## amorphous oxide of In and Ga in the atomic ratio 3:1, nearest metal to an H on metal at an O vacancy holding one H (charge +1)
HSE06 ΔSCF on r2SCAN geometries results
remark: not checked against measurements; a learned potential made the glass; some sites include a lasting rearrangement of the glass
scatter (1σ) of the core-level In 3d binding-energy shift (over 14 sites where that is In): 0.19 eV